First-principles data

RPBE gives Ge solute at the Σ11 (332)/[1-10] symmetrical tilt grain boundary of bcc Mo (one impurity atom per 0.93 nm²) (remark: the same calculation in r2SCAN missed its lab check) a segregation energy at the preferred site with respect to the substitutional position in bulk Mo (negative = exothermic) of -0.59 eV.